First-principles data

crystal	space group	case	functional	remark	result	lab value
K2Sn2PSb	P3m1	-	DFT-PBEsol	-	elastic stiffness c33 37.70 GPa; elastic stiffness c44 15.51 GPa; Poisson's ratio from the Hill-averaged bulk and shear moduli 0.249; longitudinal acoustic velocity (polycrystalline average) 3.446 km s⁻¹; transverse wave speed c$_T$ in a polycrystalline solid 1.993 km s⁻¹; Debye temperature (elastic) 206.9 K	-
tetragonal LuScO$_2$S	P4mm	-	DFT-r2SCAN	doubtful: two programs disagree under PBEsol	lattice thermal conductivity in the c direction at 300 K 7.242 W m-1 K-1	-
monoclinic Na$_2$MgZrS$_4$	P2/m	-	WC	-	calculated bandgap energy 1.04 eV	-
trigonal CaMg$_2$S$_3$	P$\bar{3}$m1	-	PET-MAD-S 1.6 (machine-learned potential)	-	lowest zone-center optical phonon frequency (negative if imaginary) 132.5 cm⁻¹; Tr(κ$_L$)/3 at 300 K 8.679 W m-1 K-1; in-plane (⊥ c) lattice thermal conductivity at 300 K 8.727 W m-1 K-1; lattice thermal conductivity in the c direction at 300 K 8.584 W m-1 K-1; directionally averaged lattice thermal conductivity at 300 K without isotope scattering 8.996 W m-1 K-1	-
triclinic PdS$_2$Cl$_6$	P$\bar{1}$	4 GPa	PET-OMAD-S+D3(BJ) (machine-learned potential)	doubtful: it relaxed to a cell whose proportions differ from the given one's by over 8%; without LO-TO splitting	highest optical phonon frequency at Γ 498 cm⁻¹	-
orthorhombic Au$_3$Ag$_4$	Immm	-	DFT-r2SCAN	-	a 2.876 Å; b-axis lattice constant 4.152 Å; unit cell dimension c 20.36 Å; mass per unit volume 13.97 g cm⁻³; average nearest-neighbour interatomic distance 2.876 Å; shortest Ag nearest-neighbour distance 2.876 Å	-
Pd3Ir3GeSi2	P-6	-	SevenNet-0 (machine-learned potential)	without LO-TO splitting	highest optical phonon frequency at Γ 374 cm⁻¹	-
rhombohedral Mg$_5$S$_2$SeTe$_2$	R3m	-	r2SCAN+D3(BJ)-ATM	-	electron effective mass 0.26 m0	-
tetragonal Pd$_2$AuZn$_3$	P4/mmm	(001)-plane biaxial strain: +1.5%	PET-OMAD-S (machine-learned potential)	-	lowest zone-center optical phonon frequency (negative if imaginary) 63.38 cm⁻¹	-
rhombohedral BaCaAuGa	R3m	using the BaCaIrGa cell parameters	DFT-r2SCAN	-	phonon-limited basal-plane resistivity at 300 K 109.9 μΩ cm; ρ$_c$ (phonon-limited, 300 K) 189.4 μΩ cm; electron-phonon coupling parameter 0.794; mean free path l$_e$ of conduction electrons at 300 K 2.219 nm	-
rhombohedral Ba$_2$AgAs	R$\bar{3}$m	-	DFT-r2SCAN	-	electron effective mass 0.34 m0	-
trigonal Ti$_2$TaS$_5$Se	P3m1	1.5 GPa	DFT (LDA)	-	DOS within ~0.2 eV of E$_F$ 0.348 states/eV per atom	-
hexagonal NbAl	P6$_3$/mmc	-	DFT-PBEsol	-	phonon-limited basal-plane resistivity at 300 K 17.09 μΩ cm; ρ$_c$ (phonon-limited, 300 K) 29.63 μΩ cm; electron-phonon coupling parameter 0.535; mean free path l$_e$ of conduction electrons at 300 K 6.092 nm	-
hexagonal Pd$_2$CuZn$_6$	P$\bar{6}$2m	-	r2SCAN+SOC	-	calculated bandgap energy 0.00 eV	-
indium(III) nitride (InN)	-	(10$\bar{1}$0)-plane biaxial strain: -1.5%	DFT-r2SCAN	-	unit cell dimension c 5.642 Å; mass per unit volume 6.954 g cm⁻³; average nearest-neighbour interatomic distance 2.152 Å; shortest In nearest-neighbour distance 2.152 Å; distance from indium to the furthest atom in its first coordination sphere 2.160 Å; lattice strain Δd/d$_0$ of the (10$\bar{1}$0) planes 1.369 %	unstrained InN (hexagonal, P63mc): a = 3.533, c = 5.693 Å; unstrained InN (wurtzite, P63mc): density = 6.78 g/cm³
rhombohedral BaAs$_2$O$_4$	R$\bar{3}$m	-	SevenNet-0+D3(BJ) (machine-learned potential)	-	E$_f$ -1.57 eV per atom	-